First-principles data

Compound & Symmetry & Theory & Net moment [μB per atom] \\
\hline
In5P3S3 & No. 8 & r²SCAN+rVV10 & 0.00 \\
Zr2AlSi & No. 38 & r²SCAN & 0.00 \\
CuIn3P2Te2 & No. 115 & r²SCAN & 0.00 \\
AgHgSbSe2 & No. 11 & r²SCAN+rVV10 & 0.00 \\
LiIn & No. 227 & r²SCAN+rVV10 & 0.00 \\
MnP-type FeP & Pnma & r²SCAN & 0.00 \\
LiIr2O6 & No. 136 & r²SCAN & 0.00 \\
Mg2FeO2(BO3) & No. 55 & r²SCAN+U & 0.00 \\
GaPO4 & No. 20 & r²SCAN & 0.00 \\
GaAlAsP & No. 9 & r²SCAN & 0.00 \\
Zn4CoO5 & No. 156 & r²SCAN+U & 0.00 \\
LiSi3P3 & Pbam & r²SCAN & 0.00 \\